{"compound": "intermetallic Pt₅In₃", "space_group": "R3m, #160", "method": "r2SCAN", "formation energy per atom [eV per atom]": -0.52}
{"compound": "MgHf₄N₂S₄", "space_group": "P2/m, #10", "method": "r2SCAN", "formation energy per atom [eV per atom]": -1.76}
{"compound": "intermetallic MnNi₂Al₃", "space_group": "P3̄m1, #164", "method": "r2SCAN", "formation energy per atom [eV per atom]": -0.50}
{"compound": "lanthanum magnesium germanide (LaMgGe)", "space_group": "P4/nmm, #129", "system": "no spin", "method": "r2SCAN", "formation energy per atom [eV per atom]": -0.68}
{"compound": "intermetallic Fe₁₄BeZn", "space_group": "P4/mmm, #123", "method": "r2SCAN", "formation energy per atom [eV per atom]": 0.00}
{"compound": "AlBO₃", "space_group": "C2/c, #15", "method": "r2SCAN+rVV10", "formation energy per atom [eV per atom]": -2.97}
{"compound": "yttrium indium aluminum oxide (YInAl₂O₆)", "space_group": "Pmn2₁, #31", "method": "r2SCAN", "formation energy per atom [eV per atom]": -3.07}
{"compound": "MoAs₂₃Te₁₂Se₂₄", "space_group": "Pm, #6", "method": "r2SCAN+rVV10", "formation energy per atom [eV per atom]": -0.10}
{"compound": "HfZr₃Fe₄Ge₂Si₂", "space_group": "Pmm2, #25", "method": "r2SCAN", "formation energy per atom [eV per atom]": -0.64}
{"compound": "cobalt aluminum oxide (CoAlO₃)", "space_group": "R3̄, #148", "system": "no spin", "method": "r2SCAN", "formation energy per atom [eV per atom]": -2.27}
{"compound": "ThO(CO₃)", "space_group": "Pmma, #51", "method": "r2SCAN+rVV10", "formation energy per atom [eV per atom]": -2.73}
{"compound": "thorium ruthenium phosphide (ThRu₂P₂)", "space_group": "P3₂21, #154", "method": "r2SCAN", "formation energy per atom [eV per atom]": -1.12}
{"compound": "ScPtAs", "space_group": "F-43m", "method": "r2SCAN", "formation energy per atom [eV per atom]": -1.26}
{"compound": "MgHf₁₂N₆S₁₂", "space_group": "C2/m, #12", "system": "no spin", "method": "r2SCAN", "formation energy per atom [eV per atom]": -1.81}
{"compound": "Li23CuHf12O36", "space_group": "C2", "method": "r2SCAN", "formation energy per atom [eV per atom]": -2.96}
{"compound": "palladium oxide (PdO₂)", "space_group": "Pnma, #62", "method": "r2SCAN", "formation energy per atom [eV per atom]": -0.44}
{"compound": "intermetallic Sc₂CoIn", "space_group": "Fm3̄m, #225", "method": "r2SCAN", "formation energy per atom [eV per atom]": -0.38}
{"compound": "MgZnSi₂As₄", "space_group": "I4̄, #82", "method": "HSE06", "formation energy per atom [eV per atom]": -0.32}
{"compound": "intermetallic ScIn", "space_group": "Pm3̄m, #221", "method": "r2SCAN", "formation energy per atom [eV per atom]": -0.51}
{"compound": "Fe2P-type ZrO₂", "method": "r2SCAN", "formation energy per atom [eV per atom]": -3.62, "expt.": "ZrO2 (monoclinic, P21/c): formation enthalpy -261.5 kcal/mol (298 K)"}
{"compound": "iron vanadium oxide (FeVO₄)", "space_group": "P4̄3m, #215", "method": "r2SCAN", "formation energy per atom [eV per atom]": -2.06, "expt.": "FeVO4 (P-1): formation enthalpy -277.72 kcal/mol (298 K)"}
{"compound": "intermetallic W₃Ir₂Pt₃", "space_group": "Amm2, #38", "method": "r2SCAN", "formation energy per atom [eV per atom]": -0.25}
{"compound": "CsTa14Nb4W16S4", "space_group": "P4/mmm", "method": "r2SCAN", "formation energy per atom [eV per atom]": -0.32}
{"compound": "CsTlMgSnO₄", "space_group": "P2₁, #4", "method": "HSE06", "formation energy per atom [eV per atom]": -1.63}
{"compound": "LiLaSiO₄", "space_group": "Pnma, #62", "method": "r2SCAN", "formation energy per atom [eV per atom]": -3.15}
{"compound": "Ca9Sb2Te6", "space_group": "P-31m", "method": "r2SCAN+rVV10", "formation energy per atom [eV per atom]": -1.64}
{"compound": "magnesium boride (Mg₂B₃)", "space_group": "R3̄m, #166", "method": "r2SCAN", "formation energy per atom [eV per atom]": -0.16}
{"compound": "BaZnOS", "space_group": "Cmcm", "method": "HSE06", "formation energy per atom [eV per atom]": -1.93}
{"compound": "Sc3Hg2N2", "space_group": "R-3m", "method": "r2SCAN", "formation energy per atom [eV per atom]": -1.38}
{"compound": "hafnium nitride (Hf₃N₄)", "space_group": "Pbam, #55", "method": "r2SCAN", "formation energy per atom [eV per atom]": -1.86}
{"compound": "HfZr2O6", "space_group": "Pbca", "method": "r2SCAN", "formation energy per atom [eV per atom]": -3.75}
{"compound": "yttrium platinum boride (YPt₂B)", "space_group": "P6₂22, #180", "method": "r2SCAN", "formation energy per atom [eV per atom]": -1.10}